Q: What does optB88-vdW//r²SCAN+rVV10 give for the reaction Ru(tmm)(CO)3 → Ru(tmm)(CO)2* + CO (Ru(tmm)(CO)3 = tricarbonyl(trimethylenemethane)ruthenium) at a full inhibitor layer of (dimethylamino)trimethylsilane (bound by SiMe3(NMe2) + H* → SiC3H9* + C2H7N; 2.8 per nm²), less one molecule per cell, on a-SiO2 with a surface OH coverage of 4.1 per nm² (A = 1.45 nm² per cell) (remark: not checked against measurements; one patch of a glass that a learned potential made; the slab has a lower form)?
A: The TS energy relative to separated reactants is 1.00 eV, the activation energy Ea referenced to the adsorbed state is 1.85 eV, the ΔE‡ shift of the TS level by the inhibitor (inhibited − uninhibited, best site on each) is 0.29 eV, the reaction energy to the adsorbed products, relative to the separated reactants is 0.58 eV and the reaction energy including product desorption, relative to the separated reactants is 0.91 eV.

Q: What does r²SCAN+rVV10 give for the reaction [C2F3O2]* + Ru(tmm)(CO)3 → [C2F3O2]Ru(tmm)(CO)2* + CO (Ru(tmm)(CO)3 = tricarbonyl(trimethylenemethane)ruthenium) at a full inhibitor layer of CF3COOH (bound by CF3COOH → C2O2F3* + ½ H2; 6.3 per nm²) on clean Ru(0001) (A = 1.57 nm² per cell) (remark: not checked against measurements; a higher saddle may lie on the way; a spectator ligand has slipped on or left its metal)?
A: The TS energy relative to separated reactants is 2.73 eV and the activation energy Ea referenced to the adsorbed state is 3.09 eV.